DFT results

the reaction cyclo[CCH2CH2CHCHCH2CH2CH]* + O* → cyclo[CCH2CH2CHCCH2CH2CH]* + OH* on Ir(111) was studied in RPBE//rev-vdW-DF2, where its ΔE‡ from the separately adsorbed reactants equals 1.20 eV.
Within ωB97X-D3(BJ), gaseous In(EtCp)Me2 (name: (ethylcyclopentadienyl)dimethylindium) is found to have an In partial atomic charge (Hirshfeld) of 0.56 e, a q_Hirshfeld(EtCp) of -0.21 e, a lowest net Hirshfeld charge of an individual CH₃ ligand of -0.18 e and a most positive Hirshfeld charge of an individual coordinated methyl group of -0.17 e.
the first transition state in the aqueous oxidation of the Si-Ge bond of SiH2F-GeH3 (a cluster model of SiGe) by peracetic acid (3 further explicit waters, etchant at 1 mol/L, multistep oxidation; at this point: Si-O forms and H transfer) was studied in B3LYP-D4/C-PCM, where its Si(central)–Ge(leaving) bond length equals 2.403 Å, its magnitude of the imaginary frequency ν‡ equals 362 cm^-1, its forming Si–O bond distance equals 2.072 Å and its ∠(incoming group···central atom–leaving group) equals 82 degrees.
CH₂CHC(ads) → CH₂(ads) + CHC(ads) on PtSi(011) with Si termination, axes b < a < c was studied in rev-vdW-DF2 (remark: not checked against measurements), where its reaction energy for separately adsorbed reactants and products equals 0.76 eV.
An In atom (bonded to 4 O and 1 H; to 5 O without the defect; 1.97 Å from the defect) at an O vacancy holding one H (charge +1; as H on metal; the missing O was bonded to 4 In; nearest metals In at 2.2 Å, In at 2.3 Å, In at 2.5 Å, In at 2.5 Å and Ga at 3.5 Å) in underdense amorphous InGaZnO₄ of density 5.53 g/cm³ was studied in LAK on r²SCAN geometries (remark: such values missed their lab check, which had only other elements; a learned potential made the glass), where its ¹¹⁵In quadrupolar coupling constant C_Q equals 213 MHz.
single Zr atom on freestanding 1H-TaS₂ monolayer with an S divacancy formed by removing the top and bottom S atoms of one column (where it lands) was studied in rev-vdW-DF2, where its net atomic charge of Zr from Bader analysis equals 1.20 e, its site-projected moment of Zr (Hirshfeld scheme) equals 0.02 μB, its net spin moment equals 0.57 μB, its closest Zr–S distance equals 2.43 Å and its closest Zr–Ta distance equals 2.80 Å.
the gas-phase ion-pair formation e⁻ + Al(C5Me5)Me → AlMe⁺ + C5Me5⁻ + e⁻ was studied in PBE0-D3(BJ)//ωB97X-D3(BJ) (remark: not checked against measurements), where its reaction threshold energy from thermochemistry at 0 K equals 8.42 eV.
Within ωB97M-V/SMD//B3LYP-D4, the aqueous reaction of H₃PO₄ with the In-silicate model cluster [In(OH)₃-OSi(OH)₃]⁻ to break the In-O bond (3 further explicit waters, etchant at 1 mol/L, a path on which the metal first binds the new group) (remark: this method missed its lab check; includes the metal's uptake of water; the metal may hold too few waters; forms with a further bridge, which can be much lower, were left out) is found to have a G(reactant complex) − G(separated reactants) at 25 °C of -52.3 kJ/mol, a Gibbs free energy at 25 °C of intermediate Int1 (after the metal binds a new ligand other than water, before bond cleavage) referenced to the infinitely separated reactants of -70.4 kJ/mol, a Gibbs free energy of the second transition state (H transfer) relative to the separated reactants at 25 °C of -51.0 kJ/mol, a second-intermediate free energy referenced to the free reactants (bond not yet broken, entering group other than water bonded to the metal, 25 °C) of -56.1 kJ/mol, a free energy of the third transition state (In-O bond breaking) with respect to the isolated reactants at 25 °C of -33.0 kJ/mol and a Gibbs free energy change from the separated reactants to the product complex at 25 °C of -43.9 kJ/mol.
Within r²SCAN+rVV10, Al(110) slab, initially bare, with S surface coverage of 6.7 atoms per square nanometre (0.90 nm² cell) (remark: a rebuilt layer, which a real surface needn't reach) is found to have a broken back-bond count per simulation cell of 14.
Within r²SCAN-D4//ωB97X-D3(BJ), the gas-phase dissociative electron attachment e⁻ + Ga(CH2SiMe3)Cl2 → GaCl2 + CH2SiMe3⁻ (remark: not checked against measurements) is found to have a reaction threshold energy from thermochemistry at 0 K of 2.37 eV.
Within HSE06 (relaxed in HSE06), interstitial O₂ in amorphous In-Zn-O (In:Zn = 2:1) (at a site beside a void where it rests at charge 0 as a triplet O2 molecule, with O bonded to Zn at 2.18 Å, In at 2.62 Å, and O bonded to In at 2.59 Å, Fermi level at the conduction band minimum, against O2 gas) (remark: a learned potential made the glass; not checked against measurements, and a related check on crystals missed; without dispersion; one site in one model; includes a lasting rearrangement of the glass) is found to have an E^f (q = -1) of 1.09 eV.
A Hf atom (bonded to 5 O at 1.91 to 2.13 Å; 2.5 Å from the defect's centre; 0.5 Å into the amorphous HfO2 from the interface) at an O vacancy (charge +2; 1.9 Å into the amorphous Al2O3 from the interface) in a stack of all-amorphous HfO₂-on-Al₂O₃ stack was studied in PBEsol ΔSCF on HSE06 geometries (remark: atoms' shifts narrowly missed their lab check; one small model of the interface; includes a wider rearrangement of the stack; the frozen core made Hf's shifts 21% too large in test molecules), where its Hf 4f core-level shift relative to the same atom in the defect-free structure equals 0.37 eV, its initial-state contribution to the Hf 4f core-level shift relative to the same atom without the defect equals 0.33 eV and its Hf 4f ΔBE, final-state part (with defect minus without, same atom) equals 0.04 eV.
Within RPBE//rev-vdW-DF2, dissociation of adsorbed cyclo[C(CH₂CH₃)CH₂CH₂CH₂CH₂CH₂] into cyclo[C(CH₂CH₃)CH₂CH₂CH₂CH₂CH]* and H* on Mo(111) (remark: not checked against measurements) is found to have a reaction energy for separately adsorbed reactants and products of -0.29 eV.
Within rev-vdW-DF2, atomic O adsorbed on Rh(111) precovered with 5.7 CO per nm² (1.57 nm² cell) is found to have a net charge of the adsorbed species by Bader analysis of -0.71 e, an adsorption-induced work function shift Δφ of 0.02 eV and a maximum harmonic vibrational wavenumber of the adsorbate of 484 cm^-1.
Within ωB97M-V//ωB97X-D3(BJ), the gas-phase dissociative ionization e⁻ + GaMe2(NSi2H6) → GaMe(NSi2H6)⁺ + CH3 + 2 e⁻ (remark: not checked against measurements) is found to have a reaction threshold energy from thermochemistry at 0 K of 9.49 eV.
ZrO₂ in the polar orthorhombic Pca2_1 phase ((101) film at 0% biaxial strain) was studied in LDA (remark: not checked against measurements), where its direction-averaged clamped-strain static permittivity equals 24.5, its static dielectric constant perpendicular to the film plane at constant strain equals 23.5, its mean optical dielectric constant equals 5.50, its ε_11^S (static, a = long axis) equals 21.3, its ε_22^S (static) equals 26.8 and its static k value along the polar c axis at fixed strain equals 25.5.
H interstitial in amorphous In-Ga-O (In:Ga = 1:2) was studied in HSE06 (relaxed in HSE06) (remark: a learned potential made the glass; not checked against measurements; some of its traps are shallow in r2SCAN, and may ionise in a larger cell), where its between-site standard deviation of E_OH − E_hydride (charge state -1, OH adjacent to two trapped electrons) equals 0.39 eV.
Within RPBE ΔSCF on r²SCAN+rVV10 geometries, an N atom (bonded to N) of intact adsorbed N2 on bare TiN(100) (coverage 0.86 per nm²) (remark: not checked against measurements) is found to have a N 1s binding energy shift relative to N bonded to N in gas-phase N₂, after adding the work function of the adsorbate-free surface of -7.65 eV.
the reaction of adsorbed CH with adsorbed O to form adsorbed OH and adsorbed C on Ru(101̄5) was studied in rev-vdW-DF2 (remark: not checked against measurements), where its reaction energy for separately adsorbed reactants and products equals 0.38 eV.
Within ωB97M-V//r²SCAN+rVV10 with a CCSD(T) cluster correction, the reaction SiHCl(g) + H* → SiH2Cl* (insertion in a surface bond) at a surface Si atom on hydrogen-covered silicon (110) surface (1.25 nm² cell) (remark: not checked against measurements) is found to have an activation energy from the adsorbed state of 0.22 eV, a relative energy of the transition state (zero = separated reactants) of -0.31 eV and a ΔE‡_rev of 1.98 eV.
Within ωB97M-V/SMD//B3LYP-D4 with no outer waters, the aqueous equilibrium [MoOF5]⁻ + HF ⇌ [MoF6(OH)]⁻ (remark: not checked against measurements, and ωB97M-V/SMD's mean absolute error on binding constants is 8.1 log units) is found to have a log K value for the reaction at 25 °C of -19.7 and a standard molar Gibbs energy of reaction at 25 °C of 112.2 kJ/mol.
Within HSE06 (partly with r²SCAN force constants) + T-matrix and Boltzmann transport, interstitial Mn in C (Fd-3m) (charge +1, no free-carrier scattering) (remark: the same calculation in r2SCAN missed its lab check on dopants that give free carriers; from a small supercell, whose images affect the defect strongly) is found to have a lattice thermal conductivity κ_L (300 K, 1e17 defects/cm³) of 2570 W/m·K, a lattice thermal conductivity at 300 K for a defect concentration of 1 × 10¹⁸ cm⁻³ of 2240 W/m·K, a κ_L at 300 K with 1 × 10¹⁹ defects/cm³ of 1220 W/m·K and a k_ph (300 K, defect conc. 1e20 cm⁻³) of 354 W/m·K.
interstitial H in amorphous Ga-Zn oxide (Ga:Zn = 2:1) (168-atom sample no. 8, Fermi level at the conduction band minimum, against ½H2) was studied in HSE06 (remark: a learned potential made the glass; not checked against measurements; includes a lasting rearrangement of the glass), where its formation energy of a hydroxyl with two nearby trapped electrons at the most stable site in charge state -1 equals -0.15 eV.
the gas-phase reaction Al(Me-amd)Cl2 → AlCl2 + Me-amd (Me-amd: N,N'-dimethylacetamidinate) was studied in r²SCAN-D4//PBE0-D3(BJ) (remark: not checked against measurements), where its ΔH_r(T = 298 K) equals 489.0 kJ/mol.
Within RPBE + transition-state theory with r²SCAN vibrations, Al₃Pd₂ (P3̄m1) (0.2 at.% excess Al) (remark: the same calculation in r2SCAN missed its lab check on diffusion in compounds; a lower path may exist) is found to have a local Arrhenius slope −k_B ∂ln D/∂(1/T) at 300 °C for net-transport, non-tracer D of Al along c of 0.75 eV, a lg D of Al parallel to c at 100 °C, mass-transport diffusivity rather than tracer diffusivity, D in cm² s⁻¹ of -12.5, a lg D of Al parallel to c at 300 °C, mass-transport diffusivity rather than tracer diffusivity, D in cm² s⁻¹ of -8.9 and a lg D of Al parallel to c at 400 °C, mass-transport diffusivity rather than tracer diffusivity, D in cm² s⁻¹ of -8.0.
Within BEEF-vdW on rescaled rev-vdW-DF2 geometries, Ti in place of one Ni atom 4.4 Å below the Ni-terminated δ-Ni2Si(100) surface (axes b < a < c) (remark: the same calculation in rev-vdW-DF2 missed its lab check on pure metals; the clean slab may be magnetic) is found to have a reaction energy for substituting Ti for Ni, consuming solid Ti and forming ferromagnetic solid Ni of 0.15 eV.
Within r²SCAN+rVV10, SiMe4 adsorbed on hydroxylated monoclinic HfO2(-111), with 2.3 terminal OH and 2.3 bridging OH per nm² (coverage 0.76 per nm², intact) (remark: not checked against measurements) is found to have a ΔE_ads (negative means binding) of -0.67 eV.
a substrate-free Hf₀.₅Zr₀.₅O₂ film 8 cation layers thick, cut parallel to the (210) plane of the antipolar Pbca crystal (indexed on a 10.0 × 5.2 × 5.1 Å cell, Hf and Zr in alternate planes, bare) was studied in r²SCAN+rVV10 (remark: not checked against measurements), where its average Bader charge on the cations of cation plane 1, counting from the surface of higher vacuum energy equals 2.58 e, its average Bader charge on the cations of cation plane 2, counting from the surface of higher vacuum energy equals 2.66 e, its average Bader charge on the cations of cation plane 3, counting from the surface of higher vacuum energy equals 2.67 e, its average Bader charge on the cations of cation plane 4, counting from the surface of higher vacuum energy equals 2.67 e, its average Bader charge on the cations of cation plane 5, counting from the surface of higher vacuum energy equals 2.67 e and its average Bader charge on the cations of cation plane 6, counting from the surface of higher vacuum energy equals 2.67 e.
the TiSi(210) surface reaction SiHBr₂* → SiHBr* + Br* (Si-terminated slab, cell edges b < c < a) was studied in rev-vdW-DF2 (remark: not checked against measurements), where its reaction energy for separately adsorbed reactants and products equals -0.11 eV.
Within PBEsol, a 2-atom W cluster on fluorinated α-Al2O3(0001), with 15.3 bridging F per nm² (unreacted with the surface) (remark: the same calculation in r2SCAN+rVV10 missed its lab check; the flat form isn't level) is found to have an energy of the heaped or upright form less the flat-lying form of 0.00 eV.
the gas-phase dissociation TaCl5(py)⁻ → TaCl4(py)⁻ + Cl (py: pyridine) was studied in ωB97M-V//ωB97X-D3(BJ) (remark: not checked against measurements), where its energy of dissociation at 0 K equals 4.33 eV.
Si2H6 adsorbed on bare RuAl(110) (coverage 1.00 per nm², reacted: split into 2 × SiH (on Ru) and 4 × H (on Ru), 4 Si-H and 1 Si-Si bonds opened) was studied in RPBE, where its shortest adsorbate–surface Si–Ru distance equals 2.29 Å.